First-principles data

Calculations on C11H15BF2 (P-1, No. 2) with r2SCAN+rVV10 yield an average Bader volume per C atom of 9.8 Å^3, an average Bader volume per H atom of 6.2 Å^3, an average Bader volume per B atom of 2.0 Å^3 and an average Bader volume per F atom of 16.3 Å^3. Calculations on Sr3Ga4Sn2 (C2/m) with r²SCAN yield an average Bader volume per Sr atom of 21.2 Å^3, an average Bader volume per Ga atom of 27.4 Å^3 and an average Bader volume per Sn atom of 38.0 Å^3. Calculations on CaPdGa6 (P4/mmm, No. 123) with r²SCAN yield an average Bader volume per Ca atom of 14.8 Å^3, an average Bader volume per Pd atom of 20.1 Å^3 and an average Bader volume per Ga atom of 19.2 Å^3. With r²SCAN, we obtain for Y2NCl3 (Pbcn, No. 60) an average Bader volume per Y atom of 14.3 Å^3, an average Bader volume per N atom of 17.1 Å^3 and an average Bader volume per Cl atom of 28.5 Å^3. With r²SCAN, we obtain for Np2C3 (I-43d) an average Bader volume per Np atom of 18.4 Å^3 and an average Bader volume per C atom of 11.0 Å^3. With r²SCAN, we obtain for Zr2PdZn6 (P-3m1, No. 164) an average Bader volume per Zr atom of 16.1 Å^3, an average Bader volume per Pd atom of 19.4 Å^3 and an average Bader volume per Zn atom of 15.4 Å^3. With r²SCAN, we obtain for V2Mo4Ga3C3 (C2/c, No. 15) an average Bader volume per V atom of 9.3 Å^3, an average Bader volume per Mo atom of 13.9 Å^3, an average Bader volume per Ga atom of 16.6 Å^3 and an average Bader volume per C atom of 9.6 Å^3. Calculations on SrAu4Al8Si (I4/mmm, No. 139) with r²SCAN yield an average Bader volume per Sr atom of 18.0 Å^3, an average Bader volume per Au atom of 37.3 Å^3, an average Bader volume per Al atom of 8.3 Å^3 and an average Bader volume per Si atom of 29.9 Å^3. Calculations on RhPt9Al2 (P4/mmm, No. 123) with r²SCAN yield an average Bader volume per Rh atom of 13.5 Å^3, an average Bader volume per Pt atom of 17.2 Å^3 and an average Bader volume per Al atom of 5.1 Å^3. Calculations on RbTlGeSeS2 (C2/m, No. 12) with r2SCAN+rVV10 yield an average Bader volume per Rb atom of 28.4 Å^3, an average Bader volume per Tl atom of 31.7 Å^3, an average Bader volume per Ge atom of 13.7 Å^3, an average Bader volume per Se atom of 36.7 Å^3 and an average Bader volume per S atom of 32.3 Å^3. Calculations on Na4InSbO6 (C2, No. 5) with r²SCAN yield an average Bader volume per Na atom of 7.9 Å^3, an average Bader volume per In atom of 12.1 Å^3, an average Bader volume per Sb atom of 9.3 Å^3 and an average Bader volume per O atom of 15.3 Å^3. Calculations on C14H14Mn2N2O16P2 (P-1, No. 2) with r2SCAN+rVV10 yield an average Bader volume per N atom of 13.5 Å^3, an average Bader volume per H atom of 3.6 Å^3, an average Bader volume per Mn atom of 10.2 Å^3, an average Bader volume per C atom of 8.8 Å^3, an average Bader volume per P atom of 2.8 Å^3 and an average Bader volume per O atom of 16.2 Å^3. With r²SCAN, we obtain for Cs3V5O14 (P31m, No. 157) an average Bader volume per Cs atom of 34.9 Å^3, an average Bader volume per V atom of 7.5 Å^3 and an average Bader volume per O atom of 16.8 Å^3. With r2SCAN+rVV10, we obtain for C16H8N2 (P-1, No. 2) an average Bader volume per C atom of 10.1 Å^3, an average Bader volume per H atom of 6.4 Å^3 and an average Bader volume per N atom of 22.9 Å^3. With r²SCAN, we obtain for LaMnZn11 (C2/m) an average Bader volume per La atom of 21.9 Å^3, an average Bader volume per Mn atom of 13.5 Å^3 and an average Bader volume per Zn atom of 15.5 Å^3. Calculations on Sr3RuO6 (P21/c) with r²SCAN yield an average Bader volume per Sr atom of 16.5 Å^3, an average Bader volume per Ru atom of 9.3 Å^3 and an average Bader volume per O atom of 14.5 Å^3. Calculations on BaGd2Te4 (Pnma, No. 62) with r2SCAN+rVV10 yield an average Bader volume per Ba atom of 28.7 Å^3, an average Bader volume per Gd atom of 19.0 Å^3 and an average Bader volume per Te atom of 46.2 Å^3. Calculations on Ti3Mo2Zn (Cmmm, No. 65) with r²SCAN yield an average Bader volume per Ti atom of 10.8 Å^3, an average Bader volume per Mo atom of 21.3 Å^3 and an average Bader volume per Zn atom of 18.3 Å^3. With r2SCAN+rVV10, we obtain for Na3Sr2US6 (C2/m) an average Bader volume per Na atom of 9.6 Å^3, an average Bader volume per Sr atom of 18.4 Å^3, an average Bader volume per U atom of 18.4 Å^3 and an average Bader volume per S atom of 34.5 Å^3. Calculations on AlCrF5 (Immm, No. 71) with r2SCAN+U yield an average Bader volume per Al atom of 3.0 Å^3, an average Bader volume per Cr atom of 10.7 Å^3 and an average Bader volume per F atom of 14.0 Å^3. With r²SCAN, we obtain for CaIr2Zn3 (Cmcm, No. 63) an average Bader volume per Ca atom of 14.3 Å^3, an average Bader volume per Ir atom of 23.7 Å^3 and an average Bader volume per Zn atom of 14.9 Å^3. With r²SCAN, we obtain for La6Ga2Al (Immm, No. 71) an average Bader volume per La atom of 31.0 Å^3, an average Bader volume per Ga atom of 30.3 Å^3 and an average Bader volume per Al atom of 41.1 Å^3. Calculations on ScAlSi2 (I-4m2, No. 119) with r²SCAN yield an average Bader volume per Sc atom of 10.4 Å^3, an average Bader volume per Al atom of 9.9 Å^3 and an average Bader volume per Si atom of 21.3 Å^3. With r²SCAN, we obtain for Sr4MgAg3 (Pmm2, No. 25) an average Bader volume per Sr atom of 24.9 Å^3, an average Bader volume per Mg atom of 35.4 Å^3 and an average Bader volume per Ag atom of 44.2 Å^3.